NaSrAs (P6̄2m, #189) | HSE06 | theoretical electronic band gap: 1.60 eV